When ReScB4 in Pbam is calculated with r2SCAN, the crystallographic density D_x is 7.87 g cm⁻³, the energy relative to competing phases is 77 meV/atom, the atomisation energy per atom is 6.68 eV atom⁻¹ and the D(E_F) is 0.25 per eV per atom. When Na2CaTi3W3FeCo5As9 in Cm (temperature: 300) is calculated with r2SCAN, the relative weight of four-phonon processes in the scattering of heat-conducting phonons at 300 K (r2SCAN Boltzmann transport) is 4.1 % and the cutoff MFP giving half of the total lattice thermal conductivity at 300 K by the BTE with the r2SCAN meta-GGA is 35.8 nm. When AgLaSe2(102) in P21/c is calculated with r2SCAN, the E_vac − E_VBM is 4.73 eV. We ran HSE06 on TiZr3Pb4O12 in R3m (remark: without LO-TO splitting) and found that its highest optical phonon frequency at Γ is 814 cm-1. When ScGaN2 in Pna21 is calculated with r2SCAN, the E_f is -1.23 eV atom⁻¹. We ran r2SCAN+rVV10 on Sn2TeSe(010) in P21 and found that its surface energy γ is 0.26 J/m^2. We ran r2SCAN+rVV10 on OsAsS in P21 and found that its calculated band gap is 1.44 eV. In the lab, OsAsS (P21/c) shows a band gap of 1.3 eV. We ran r2SCAN on BeTaSi in P63/mmc and found that its E_f is -0.29 eV atom⁻¹. When ScSbO4 in P21212 is calculated with r2SCAN, the shear modulus G is 84 GPa and the Young's modulus is 220 GPa. We ran r2SCAN's bands fitted to HSE06's (with spin-orbit coupling) on TiCu4TeSe3 in R3m (temperature: 300, bands: hse06, carriers: electrons, doping: 19) and found that its HSE06 band gap of the underlying bands, including spin–orbit coupling is 1.80 eV. When Be2MgN2 in P-3m1 (temperature: 300, grain: 20) is calculated with Boltzmann equation in the hybrid HSE06, the average κ_L at 300 K (HSE06, BTE) is 43.30 W/m·K, the κ_L along the lowest-κ direction at 300 K (HSE06, BTE) is 29.68 W/m·K, the κ_L,max/κ_L,min at 300 K (HSE06, BTE) is 1.69, the average phonon broadening relative to mode frequency at 300 K from the BTE with the HSE06 hybrid functional is 0.69 %, the HSE06 BTE fraction of phonon thermal conductivity arising from intermode tunneling at 300 K is 0.64 % and the average lattice thermal conductivity at 300 K for a grain size of 20 nm (HSE06) is 16.2 W/m·K. We ran r2SCAN+U on Y2CuS2O14Te2 in P-1 and found that its crystallographic density D_x is 4.64 g cm⁻³ and its energy relative to competing phases is -15 meV/atom. When Bi2NaSb3O11 in Pn-3 is calculated with r2SCAN, the bulk modulus B_0 is 125 GPa. When Mg2BN2Cl in P-6m2 is calculated with HSE06, the calculated band gap is 4.35 eV. When Pt3Mg2O8 in P63mc is calculated with r2SCAN, the electronic part of the relative permittivity at the r²SCAN level is 5.73. When NaSc2ZrO2N2 in R-3m (wavelength: 633, thickness: 10) is calculated with PBEsol, from the optical spectrum, the intraband plasma frequency is 3.67 eV. We ran r2SCAN on r-BN and found that its E_f is -1.38 eV atom⁻¹. Experimentally, BN (R3m) has a formation enthalpy of -247.6 kJ/mol (r-BN (rhombohedral), 298 K, derived from measured w-BN to r-BN transformation enthalpy, transformation enthalpy calorimetry). When Al4OsFe in P2/m (temperature: 300) is calculated with Boltzmann equation in PET-MAD, on a structure that the potential relaxed and DFT didn't, the MLIP-BTE ⟨κ_lat⟩ at 300 K is 8.85 W/m·K, the MLIP-BTE lattice thermal conductivity κ_L in the best-conducting direction at 300 K is 10.60 W/m·K, the Boltzmann-transport lattice thermal conductivity κ_l along the poorest-conducting direction at 300 K from a machine-learned force field is 7.40 W/m·K, the ratio of κ_L along the most conductive direction to that along the least conductive at 300 K (Boltzmann transport, ML interatomic potential) is 1.43, the Tr(κ_L)/3 of the isotope-pure crystal at 300 K from the phonon Boltzmann equation with an ML interatomic potential is 8.89 W/m·K and the mean ratio of phonon linewidth to phonon frequency at 300 K from the Boltzmann equation with MLIP force constants is 0.80 %. When molybdite (MoO3) (temperature: 300) is calculated with r2SCAN+rVV10, the κ_L along c at 300 K (r2SCAN-BTE) is 11.95 W/m·K. When Ti4Bi2O11 in C2/c is calculated with r2SCAN+rVV10, the E_f is -2.81 eV atom⁻¹. We ran Boltzmann equation in the hybrid HSE06 on alpha-Al2O3 (temperature: 300, grain: 20) and found that its average κ_L at 300 K (HSE06, BTE) is 36.32 W/m·K, its κ_L along the lowest-κ direction at 300 K (HSE06, BTE) is 35.16 W/m·K, its κ_L,max/κ_L,min at 300 K (HSE06, BTE) is 1.10, its average phonon broadening relative to mode frequency at 300 K from the BTE with the HSE06 hybrid functional is 0.73 %, its HSE06 BTE fraction of phonon thermal conductivity arising from intermode tunneling at 300 K is 1.69 % and its average lattice thermal conductivity at 300 K for a grain size of 20 nm (HSE06) is 12.8 W/m·K. Experiment gives it a thermal conductivity of 29 W/(m K) (99% alumina). When Bi2MgCa2 in Pm is calculated with HSE06, the calculated band gap is 0.42 eV. We ran r2SCAN, harmonic on Mn10Ge3Si3 in P-62m and found that its highest lattice vibrational frequency from the r2SCAN meta-GGA is 403 cm-1, its softest cell-doubling zone-boundary phonon in r2SCAN (imaginary frequencies given as negative) is 66 cm-1, its upper-to-lower edge frequency ratio of the lowest phonon band gap (r2SCAN, 1 if no gap) is 1 and its volumetric heat capacity at 298 K in the harmonic approximation (r2SCAN) is 2.81 MJ/(m³·K). When WTe2 in P63/mmc (temperature: 600, bands: hse06, carriers: holes, doping: 19) is calculated with perturbation theory (r2SCAN), the AMSET input high-frequency relative permittivity is 14.4.